Computed values

RbInSn2Cl6 (C2/c, no. 15) was studied in r2SCAN+rVV10, where its number of 4p electrons per rubidium atom in filled states equals 6.0, its centre of gravity of the occupied Rb 4p states with respect to the top of the valence band equals -9.80 eV, its number of 5s electrons per indium atom in filled states equals 1.8, its centre of gravity of the occupied In 5s states with respect to the top of the valence band equals -2.18 eV, its number of 5p electrons per indium atom in filled states equals 0.9 and its number of 5s electrons per tin atom in filled states equals 1.8.
Within r²SCAN, SrSc4In5 (P4/mmm) is found to have a number of 3d electrons per scandium atom in filled states of 1.9, a barycentre of the filled part of the Sc 3d band referenced to the Fermi energy of -1.67 eV, a number of 5s electrons per indium atom in filled states of 1.3, a barycentre of the filled part of the In 5s band referenced to the Fermi energy of -5.89 eV, a number of 5p electrons per indium atom in filled states of 2.5 and a barycentre of the filled part of the In 5p band referenced to the Fermi energy of -2.44 eV.
Hf2Pd3Pt (P4mm) was studied in r²SCAN, where its number of 5d electrons per hafnium atom in filled states equals 2.8, its barycentre of the filled part of the Hf 5d band referenced to the Fermi energy equals -2.75 eV, its number of 4d electrons per palladium atom in filled states equals 9.3, its barycentre of the filled part of the Pd 4d band referenced to the Fermi energy equals -3.08 eV, its number of 5d electrons per platinum atom in filled states equals 9.0 and its barycentre of the filled part of the Pt 5d band referenced to the Fermi energy equals -3.28 eV.
Hf5TaC4 (C2/m, no. 12) was studied in r²SCAN, where its number of 5d electrons per hafnium atom in filled states equals 2.9, its barycentre of the filled part of the Hf 5d band referenced to the Fermi energy equals -2.95 eV, its number of 5d electrons per tantalum atom in filled states equals 3.6, its number of 2p electrons per carbon atom in filled states equals 3.3 and its barycentre of the filled part of the C 2p band referenced to the Fermi energy equals -3.81 eV.
Within r2SCAN+rVV10, TaNiSe3 (P2_1/m, no. 11) is found to have a number of 3d electrons per nickel atom in filled states of 8.8, a barycentre of the filled part of the Ni 3d band referenced to the Fermi energy of -1.92 eV, a number of 5d electrons per tantalum atom in filled states of 3.9, a number of 4p electrons per selenium atom in filled states of 4.4 and a barycentre of the filled part of the Se 4p band referenced to the Fermi energy of -3.43 eV.
Within r²SCAN, CaPtP2 (P2/m) is found to have a number of 5d electrons per platinum atom in filled states of 8.9, a barycentre of the filled part of the Pt 5d band referenced to the Fermi energy of -4.26 eV, a number of 3p electrons per phosphorus atom in filled states of 3.9 and a barycentre of the filled part of the P 3p band referenced to the Fermi energy of -4.19 eV.
Ba4AsSBr2 (P2/m, no. 10) was studied in r2SCAN+rVV10, where its number of 5p electrons per barium atom in filled states equals 5.9, its barycentre of the filled part of the Ba 5p band referenced to the Fermi energy equals -14.71 eV, its number of 4s electrons per arsenic atom in filled states equals 1.8, its barycentre of the filled part of the As 4s band referenced to the Fermi energy equals -10.05 eV, its number of 4p electrons per arsenic atom in filled states equals 5.0 and its barycentre of the filled part of the As 4p band referenced to the Fermi energy equals -2.17 eV.
Within r²SCAN, HfZrRh2Sb2 (R3m, no. 160) is found to have a number of 5s electrons per antimony atom in filled states of 1.5, a centre of gravity of the occupied Sb 5s states with respect to the top of the valence band of -10.07 eV, a number of 5p electrons per antimony atom in filled states of 3.6 and a centre of gravity of the occupied Sb 5p states with respect to the top of the valence band of -3.40 eV.
Within r2SCAN+rVV10, LaHgTc2O8 (P-3m1, no. 164) is found to have a number of 5d electrons per lanthanum atom in filled states of 1.1, a barycentre of the filled part of the La 5d band referenced to the Fermi energy of -5.75 eV, a number of 4f electrons per lanthanum atom in filled states of 0.2, a barycentre of the filled part of the La 4f band referenced to the Fermi energy of -5.03 eV, a number of 5d electrons per mercury atom in filled states of 10 and a barycentre of the filled part of the Hg 5d band referenced to the Fermi energy of -6.01 eV.
Within r²SCAN, HfTiRhIr (F-43m) is found to have a number of 5d electrons per iridium atom in filled states of 7.9 and a barycentre of the filled part of the Ir 5d band referenced to the Fermi energy of -3.89 eV.
Within r2SCAN+rVV10, PdAl2Cl8 (P2_1/c, no. 14) is found to have a number of 4d electrons per palladium atom in filled states of 8.8, a centre of gravity of the occupied Pd 4d states with respect to the top of the valence band of -1.56 eV, a number of 3p electrons per aluminum atom in filled states of 1.4, a number of 3p electrons per chlorine atom in filled states of 5.4 and a centre of gravity of the occupied Cl 3p states with respect to the top of the valence band of -2.47 eV.
Within r²SCAN, La3Ir2Si2 (Cmcm, no. 63) is found to have a number of 3p electrons per silicon atom in filled states of 2.8 and a barycentre of the filled part of the Si 3p band referenced to the Fermi energy of -3.14 eV.
Cs2UF6 (Immm, no. 71) was studied in r2SCAN+U, where its number of 5p electrons per cesium atom in filled states equals 5.9, its centre of gravity of the occupied Cs 5p states with respect to the top of the valence band equals -7.74 eV, its number of 6d electrons per uranium atom in filled states equals 1.1, its centre of gravity of the occupied U 6d states with respect to the top of the valence band equals -5.42 eV, its number of 5f electrons per uranium atom in filled states equals 2.6 and its centre of gravity of the occupied U 5f states with respect to the top of the valence band equals -1.13 eV.
Nb2V4Ga3C3 (C2/c, no. 15) was studied in r²SCAN, where its number of 4d electrons per niobium atom in filled states equals 4.1, its barycentre of the filled part of the Nb 4d band referenced to the Fermi energy equals -3.36 eV, its number of 3d electrons per vanadium atom in filled states equals 3.9, its barycentre of the filled part of the V 3d band referenced to the Fermi energy equals -2.64 eV, its number of 4s electrons per gallium atom in filled states equals 1.1 and its barycentre of the filled part of the Ga 4s band referenced to the Fermi energy equals -6.87 eV.
Within r2SCAN+rVV10, C11H9N5O8 (Cc) is found to have a number of 2p electrons per carbon atom in filled states of 2.5, a centre of gravity of the occupied C 2p states with respect to the top of the valence band of -5.48 eV, a number of 1s electrons per hydrogen atom in filled states of 0.5, a centre of gravity of the occupied H 1s states with respect to the top of the valence band of -6.89 eV, a number of 2p electrons per oxygen atom in filled states of 4.4 and a centre of gravity of the occupied O 2p states with respect to the top of the valence band of -4.10 eV.
Within r²SCAN, ZnGa2S4 (P-42m, no. 111) is found to have a number of 3d electrons per zinc atom in filled states of 10, a centre of gravity of the occupied Zn 3d states with respect to the top of the valence band of -6.06 eV, a number of 4s electrons per gallium atom in filled states of 1.0, a centre of gravity of the occupied Ga 4s states with respect to the top of the valence band of -7.46 eV, a number of 4p electrons per gallium atom in filled states of 1.7 and a number of 3p electrons per sulfur atom in filled states of 4.7.